Simulation summary

1. monoclinic Li2Mg5In2O9 in C2/m: r2SCAN+rVV10 formation energy -2.5 eV per atom
2. rhombohedral Cs3Sc8Zr3Se16 in R3m: PBEsol formation energy -1.6 eV per atom
3. rhombohedral CsPt2Te3 in R-3m: r2SCAN+rVV10 formation energy -0.7 eV per atom
4. orthorhombic Sr3AcO3N in Immm: PBE0 formation energy -2.3 eV per atom
5. orthorhombic BaCdZnAs2 in Cmme: r2SCAN+rVV10 formation energy -0.8 eV per atom
6. orthorhombic Sr2PaN3 in Fddd: r²SCAN formation energy -1.5 eV per atom
7. orthorhombic Sc5Ir4Ga in Pmma: r²SCAN formation energy -1.0 eV per atom
8. rhombohedral Pd3Te2Se6 in R-3: r²SCAN formation energy -0.2 eV per atom
9. orthorhombic K3VS4 in Pnma: r2SCAN+rVV10 formation energy -1.4 eV per atom
10. orthorhombic Ti3Ge2Si in Pnma: r²SCAN formation energy -0.7 eV per atom
11. rhombohedral V9Hg2B16 in R-3m: r²SCAN formation energy -0.7 eV per atom
12. RhAuSn2 in C2/m: r²SCAN formation energy -0.3 eV per atom
13. LiCa2AsSe in P63/mmc: r2SCAN+rVV10 formation energy -1.7 eV per atom
14. trigonal Cu3ZnAl2 in P-3m1: r²SCAN formation energy -0.2 eV per atom
15. VMnB8 in P21212: r²SCAN formation energy -0.3 eV per atom
16. Zn4HfTe6 in P-3m1: r²SCAN formation energy -0.5 eV per atom
17. tetragonal Pt3In5 in P4/nmm: r²SCAN formation energy -0.6 eV per atom
18. orthorhombic Na2SnO3 in Cmcm: r²SCAN formation energy -1.8 eV per atom [experiment: Na2SnO3 (phase not stated): formation enthalpy = -276 kcal/mol (298 K)]
19. rhombohedral Zn6Ti13O32 in R3: HSE06 formation energy -2.8 eV per atom
20. cubic Dy4IrAl in F-43m: r²SCAN formation energy -0.6 eV per atom
21. monoclinic ZrNb2C3 in C2/m: r²SCAN formation energy -0.8 eV per atom
22. YBi3O6 in P21: r²SCAN formation energy -1.9 eV per atom
23. tetragonal Ti2OTe2 in I4/mmm: r²SCAN formation energy -1.7 eV per atom
24. HfPo2 in P-3m1: r2SCAN+rVV10 formation energy -0.6 eV per atom
25. Mo19Si5B16 in Pmm2: r²SCAN formation energy -0.5 eV per atom
26. L21 ScAu2Al: LDA formation energy -0.8 eV per atom
27. orthorhombic Ca3ZrTi2N6 in Pmmn: r²SCAN formation energy -1.6 eV per atom
28. Ni27Bi15S16 in P1: r²SCAN formation energy -0.3 eV per atom
29. rhombohedral LaAgO2 in R-3m: r²SCAN formation energy -2.4 eV per atom
30. triclinic Nb4KrF22 in P-1: r2SCAN+rVV10 formation energy -3.0 eV per atom
31. cubic Fe2Pt6Be in Fm-3m: r²SCAN formation energy -0.2 eV per atom
32. MnAl30GeO48 in P1: PBE0 formation energy -3.0 eV per atom